First-principles data

We ran DFT (r2SCAN) on BaYFe4Si4 [P4/mmm] and found that its atomic volume is 17.9 Å³/atom.

When Mn4Al9 [Fmm2] is calculated with DFT (r2SCAN), the maximum local magnetic moment is 3.18 μ_B, the μ_0M_s is 0.00 T, the magnitude of the spin polarization at the Fermi level is 0.00 % and the E(lowest non-FM order) − E(FM) is -26.4 meV per magnetic atom.

When YZr2NbO8 [I-42m] is calculated with DFT (r2SCAN), the mass per unit volume is 5.77 g/cm3, the E_compound − E_competing phases is 36 meV per atom and the cohesive energy E_c is 7.29 eV/atom.

We ran r²SCAN+U on CuPdO2 [I41/amd] and found that its heat of formation is -0.74 eV/atom.

We ran r²SCAN+rVV10 on Au2HgAs2 [Cmcm] and found that its magnetic moment per atom is 0.00 Bohr magnetons per atom.

When La2GeTe4 [Cmcm] is calculated with r²SCAN+rVV10, the heat of formation is -1.34 eV/atom.

We ran DFT (r2SCAN) on Sr3RhO5 [C2/c] and found that its atomic volume is 14.6 Å³/atom.

When LiNbO3-type magnesium metatitanate is calculated with hybrid DFT (HSE06), the calculated electronic band gap is 5.11 eV. As measured, MgTiO3 (geikielite, R-3) has a band gap of 3.7 eV.

We ran r²SCAN+DMFT at 600 K with a fixed double counting, paramagnetic on nickel cobalt sulfide [Fd-3m] (double counting: fixed, bands: r2scan, kelvin: 600) and found that its DMFT spectral gap in the paramagnetic state is 0.0 eV, its m*/m_band (DMFT) is 1.30, its largest long-lived local moment along one axis in paramagnetic DMFT is 0.10 μ_B and its highest DMFT-calculated instantaneous local moment along the quantization axis is 1.28 μ_B. In experiments on NiCo2S4 (spinel, Fd-3m), the band gap is 0 eV (metallic, no gap).

We ran r²SCAN+rVV10 on SbSiTe4 [P-3] and found that its atomic volume is 32.4 Å³/atom.

When the (001) surface plane of chromium arsenide [P4/nmm] is calculated with DFT (r2SCAN), the specific surface energy is 0.77 J/m².

We ran r²SCAN+U on Ca4Mg3FeSi8O24 [P1] and found that its G is 68 GPa and its Young modulus is 170 GPa.

When CoC4 [P-3m1] is calculated with r²SCAN+rVV10, the heat of formation is 0.02 eV/atom.

We ran DFT (r2SCAN) on A15 Nb3Al [Pm-3n] (no spin) and found that its mass per unit volume is 7.29 g/cm3, its cohesive energy E_c is 5.95 eV/atom and its total density of states (TDOS) at E_F is 1.647 per eV per atom. In experiments on Nb3Al (Pm-3n), the density is 7.272 g/cm³ (X-ray).

We ran r²SCAN+U on LiCuV2O6 [P-1] and found that its heat of formation is -2.08 eV/atom.

When NiCoIr2O6 [Pmn21] is calculated with r²SCAN+U, the maximum local magnetic moment is 2.52 μ_B, the μ_0M_s is 0.00 T, the magnitude of the spin polarization at the Fermi level is 0.00 % and the E(lowest non-FM order) − E(FM) is -38 meV per magnetic atom.